We ran r²SCAN on the (11-20) surface of IrCo2Ni [P-6m2] (6.5 Å film) and found that its γ_surf is 2.49 J/m².